First-principles data

With HSE06, we obtain for a Si dangling bond (backed by one Ge, one O and one Si) with P in place of the Si near the interface of HfO2/SiO2 on Si0.5Ge0.5(001) strained to Si (0.6 Å into the Si0.5Ge0.5 from interface 1, the upper (001) face of Si0.5Ge0.5 against SiO2) (remark: one site in one model) a spin-only total magnetic moment of the supercell, charge state 0 of 0.00 Bohr magnetons, a distance from the P atom to its nearest bonded neighbor, O, in the 0 charge state of 1.661 Å and an IAO charge of the P atom, charge state 0 of 0.36 e.
With rev-vdW-DF2, we obtain for the atomic N adsorbate on the Rh(100) slab (1.7 N atoms per nm², energetically preferred site) (remark: this method missed its lab check on pure metals) a nitrogen adsorption energy ΔE_ads referenced to NH3(g) − 3/2 H2(g) (negative values are exothermic) of 0.25 eV.
Calculations on an inhibitor layer of ethanol (bound by EtOH → C2H5O* + ½ H2) on clean TiN(100) (supercell area of 1.78 nm²) with r2SCAN+rVV10 (remark: this method missed its lab check on layers' densities and losses) yield a saturation uptake per unit area, until sites run out or further molecules gain over 0.9 eV less than the first of 6.7 molecules per nm².
With LDA on r2SCAN+rVV10 geometries, we obtain for a ferroelectric Pca2_1 HfO2(001) film sandwiched between Mo(110) electrodes under short-circuit conditions (t = 8 cation planes, Mo (bcc) strained to film, abrupt, single-domain, P relative to Fm-3m fluorite) (remark: the same calculation in r2SCAN+rVV10 missed its lab check; includes any change in the interface's bonding) a change in electron Schottky barrier height on polarization reversal (P away from minus toward the electrode) of -0.21 eV.
Calculations on the step Ir(c-CCHCHCHCH)(CO)2(ad) → Ir(CO)2(ad) + c-CCHCHCHCH(ad) at the Al/Ir-terminated (110) face of IrAl with harmonic transition-state theory on RPBE//rev-vdW-DF2 yield a base-10 logarithm of the forward reaction rate constant in s⁻¹ at 200 °C of 4.3, a base-10 logarithm of the forward reaction rate constant in s⁻¹ at 300 °C of 5.9, a base-10 logarithm of the forward reaction rate constant in s⁻¹ at 400 °C of 7.0 and a log10 of the site-normalized backward rate constant in s⁻¹ at unit coverages, 300 °C of 7.5.
Calculations on the reaction Si(nBu)(OH)3 → C4H11O3Si* + H* (by O-H scission, opening one of the surface's Si-N bonds; Si(nBu)(OH)3 = butyltrihydroxysilane) on amorphous Si3N4 with 4.3 NH2 and 4.3 NH per nm² (1.16 nm² cell, gas at 10 Pa) with transition-state theory on ωB97M-V//r2SCAN+rVV10 (remark: r2SCAN+rVV10 missed its lab check on sticking probabilities; crowded by its periodic images; its edge-sharing tetrahedra may be unusually reactive; one patch of a glass that a learned potential made; the product can fall back, so it assumes a further step that takes 1 s; the slab has a lower form) yield a common logarithm of the net per-site reaction rate in s⁻¹ at 150 °C, competition from other reactions ignored of -0.8, a common logarithm of the net per-site reaction rate in s⁻¹ at 250 °C, competition from other reactions ignored of -1.2, a common logarithm of the net per-site reaction rate in s⁻¹ at 350 °C, competition from other reactions ignored of -1.9 and a common logarithm of the net per-site reaction rate in s⁻¹ at 450 °C, competition from other reactions ignored of -3.7.
With r2SCAN+SOC, we obtain for Y2Mo3Si4 (yttrium molybdenum silicide) (P21/c, No. 14) (at the r2SCAN equilibrium geometry, lattice constants ordered c < a < b) a constant-mean-free-path ρλ (harmonic mean over the three principal axes) of 54.7 ×10⁻¹⁶ Ω m².
Calculations on the neutral complex [Hf(NH3)(OH)4(H2O)] in water (S = 0 state in a distorted octahedral environment) with B3LYP-D4/C-PCM with no outer waters yield a hafnium–nitrogen bond distance for the ammine ligand of 2.413 Å, a minimum hafnium–oxygen bond length to an OH ligand of 2.020 Å, a longest Hf–OH bond of 2.046 Å and a Hf–OH2 bond length of 2.357 Å.